First-principles data

We ran r²SCAN on the 121Sb Mössbauer effect in tetragonal CrSbO<sub>4</sub> [I4<sub>1</sub>md] and found that its antimony isomer shift referenced to InSb is 7.92 mm/s, its nuclear quadrupole coupling constant of antimony is 2.72 mm/s, its zz component of the Sb electric-field-gradient tensor in its principal axis system is -6.20 ×10²¹ V/m² and its quadrupole asymmetry parameter for antimony is 0.92.
We ran r2SCAN+rVV10 on the 121Sb Mössbauer effect in monoclinic KSbSiS<sub>4</sub> [P2<sub>1</sub>/c] and found that its antimony isomer shift referenced to InSb is -6.73 mm/s, its nuclear quadrupole coupling constant of antimony is 6.48 mm/s, its zz component of the Sb electric-field-gradient tensor in its principal axis system is -14.8 ×10²¹ V/m² and its quadrupole asymmetry parameter for antimony is 0.09.
We ran r2SCAN+rVV10 on the 121Sb Mössbauer effect in hexagonal AlCa<sub>6</sub>Sb<sub>2</sub> [P-62m] and found that its antimony isomer shift referenced to InSb is 1.43 mm/s, its nuclear quadrupole coupling constant of antimony is -2.28 mm/s, its zz component of the Sb electric-field-gradient tensor in its principal axis system is 5.21 ×10²¹ V/m² and its quadrupole asymmetry parameter for antimony is 0.00.
We ran r²SCAN on the 121Sb Mössbauer effect in trigonal Ti<sub>4</sub>SbAs<sub>2</sub>P [P-3m1] and found that its antimony isomer shift referenced to InSb is 1.15 mm/s, its nuclear quadrupole coupling constant of antimony is 2.78 mm/s, its zz component of the Sb electric-field-gradient tensor in its principal axis system is -6.34 ×10²¹ V/m² and its quadrupole asymmetry parameter for antimony is 0.00.
When the 121Sb Mössbauer effect in orthorhombic PtY<sub>2</sub>Sb [Amm2] is calculated with r2SCAN+rVV10, the antimony isomer shift referenced to InSb is 1.81 mm/s, the nuclear quadrupole coupling constant of antimony is 4.09 mm/s, the zz component of the Sb electric-field-gradient tensor in its principal axis system is -9.32 ×10²¹ V/m² and the quadrupole asymmetry parameter for antimony is 0.35.
When the 121Sb Mössbauer effect in tetragonal Pd<sub>9</sub>HfSb<sub>2</sub> [P4/mmm] is calculated with r²SCAN, the antimony isomer shift referenced to InSb is 0.80 mm/s, the nuclear quadrupole coupling constant of antimony is -1.47 mm/s, the zz component of the Sb electric-field-gradient tensor in its principal axis system is 3.35 ×10²¹ V/m² and the quadrupole asymmetry parameter for antimony is 0.00.
We ran r2SCAN+rVV10 on the 121Sb Mössbauer effect in monoclinic K<sub>3</sub>Sb<sub>2</sub> [C2/c] and found that its antimony isomer shift referenced to InSb is 0.01 mm/s, its nuclear quadrupole coupling constant of antimony is -11.95 mm/s, its zz component of the Sb electric-field-gradient tensor in its principal axis system is 27.3 ×10²¹ V/m² and its quadrupole asymmetry parameter for antimony is 0.22.
When the 121Sb Mössbauer spectrum of Ba12Au6Sb [Im-3] is calculated with r²SCAN, the antimony isomer shift referenced to InSb is 0.71 mm/s and the nuclear quadrupole coupling constant of antimony is 0.00 mm/s.